DFT results

| formula | symmetry | functional | energy of mixing from Ge3Si3N8 and Ge3Sn3N8 in the Pm structure [meV/atom] |
|---|---|---|---|
| Ge3SnSi2N8 | #6 | r2SCAN meta-GGA | 48.55 |
| Ge3Sn2SiN8 | #6 | r2SCAN meta-GGA | 13.68 |